Computed values

amorphous Ga-Zn oxide (Ga:Zn = 5:1), O atom (neighbours Ga at 1.81 Å (which has 4 O), Ga at 1.82 Å (4 O), Zn at 2.07 Å (4 O); 3.41 Å from the defect) at an O vacancy (charge 0; the missing O was bonded to 2 Ga and 1 Zn; nearest metals Ga at 1.2 Å, Ga at 1.6 Å, Zn at 2.5 Å, Ga at 3.1 Å and Ga at 3.3 Å)
functional: LAK ΔSCF on r2SCAN geometries
remark: not checked against measurements; a learned potential made the glass
XPS chemical shift ΔE_b of the O 1s level relative to its mean in the defect-free film: -0.36 eV

amorphous In3GaZn2O8 capped with amorphous Al2O3, O atom (bonded to 1 Zn at 1.95 Å and 3 In at 2.17 to 2.24 Å; 2.7 Å from the defect's centre; 5.6 Å into the amorphous In3GaZn2O8 from the interface) at an O vacancy with added N (charge -1; 6.8 Å into the amorphous In3GaZn2O8 from the interface) in a stack
functional: HSE06 ΔSCF
remark: atoms' shifts narrowly missed their lab check; one small model of the interface; includes a wider rearrangement of the stack
ΔE_B(O 1s) referenced to the average line position inside the a-In3GaZn2O8 layer without the defect: -0.71 eV

In-Ga-Zn oxide (amorphous, 1:2:1 metal atomic ratio), O atom (neighbours Ga at 1.80 Å (which has 4 O), Ga at 1.83 Å (4 O), Zn at 1.94 Å (4 O)), defect-free, melt-quenched sample 5
functional: LAK ΔSCF on r2SCAN geometries
remark: not checked against measurements; a learned potential made the glass
XPS chemical shift ΔE_b of the O 1s level relative to its mean in the defect-free film: 0.22 eV

amorphous Al2O3 capped with amorphous ZrO2, O atom (bonded to 2 Zr at 1.98 to 2.03 Å with an angle of 139°; 5.3 Å from the defect's centre; 5.2 Å into the amorphous ZrO2 from the other interface) at an O vacancy (charge +1; spin moment 1 μB; 1.8 Å into the amorphous ZrO2 from the interface) in a stack
functional: PBEsol ΔSCF on HSE06 geometries
remark: atoms' shifts narrowly missed their lab check; one small model of the interface; the mean of any spin-split line
ΔE_B(O 1s) referenced to the average line position inside the a-ZrO2 layer without the defect: -0.21 eV

a-InZnO (In:Zn = 5:1), O atom (neighbours Zn at 1.89 Å (which has 4 O), In at 2.06 Å (5 O), In at 2.16 Å (4 O), In at 2.45 Å (6 O); 2.31 Å from the defect) at an O vacancy holding one H (charge +1; as H on metal; the missing O was bonded to 3 In; nearest metals In at 2.1 Å, In at 2.3 Å, In at 2.4 Å, Zn at 3.1 Å and In at 3.8 Å)
functional: r2SCAN ΔSCF
remark: not checked against measurements; a learned potential made the glass; without the cell's charged background, about 0.2 eV higher per unit of positive charge
XPS chemical shift ΔE_b of the O 1s level relative to its mean in the defect-free film: 0.71 eV

In-Ga-Zn oxide (amorphous, 3:2:1 metal atomic ratio), O atom (of those within 4 Å) whose 1s level changes most at an O vacancy (charge +2)
functional: LAK ΔSCF on r2SCAN geometries
remark: not checked against measurements; a learned potential made the glass; without the cell's charged background, about 0.2 eV higher per unit of positive charge; some sites aren't minima in HSE06; some sites include a lasting rearrangement of the glass
average O 1s BE shift for the 4 sites with 3 In and 1 Ga nearest neighbors (vs. the O mean in the defect-free film): 0.38 eV
mean shift in O 1s core-electron binding energy (ΔCEBE) across the 3 sites whose first coordination shell is 4 In, measured from the O average in the defect-free film: 0.10 eV
average O 1s BE shift for the 3 sites with 1 In and 2 Ga nearest neighbors (vs. the O mean in the defect-free film): 0.78 eV
O 1s XPS binding-energy shift from the element's average in the defect-free film (mean over the 5 sites with a bonding environment of 1 In, 1 Ga and 1 Zn): 0.30 eV
O 1s XPS binding-energy shift from the element's average in the defect-free film (mean over the 3 sites with a bonding environment of 1 In, 1 Ga and 2 Zn): 0.60 eV

SiO2/Si(001) stack (structure 3), O atom (bonded to 2 Si at 1.61 to 1.65 Å with an angle of 162°; 4.6 Å from the defect's centre; 0.6 Å into the amorphous SiO2 from the interface) at a Si vacancy with added H (charge +1; 3.1 Å into the Si from the interface) in a stack
functional: PBEsol ΔSCF on HSE06 geometries
remark: atoms' shifts narrowly missed their lab check; one small model of the interface; atoms move off their sites
ΔE_B(O 1s) relative to the same atom in the defect-free system: 0.91 eV
initial-state O 1s binding energy shift relative to the same atom in the defect-free structure: 0.84 eV
final-state contribution to the O 1s core-level shift relative to the same atom without the defect: 0.07 eV

hydroxylated monoclinic HfO2(-111), with 2.3 terminal OH and 2.3 bridging OH per nm², O atom (bonded to C and Hf; one of 2 alike) of intact adsorbed Hf(OiPr)4, coverage 0.57 per nm²
functional: HSE06 ΔSCF on r2SCAN+rVV10 geometries
remark: not checked against measurements
core-level O 1s binding-energy shift (relative to O bonded to C and Hf in gaseous Hf(OiPr)4): -0.77 eV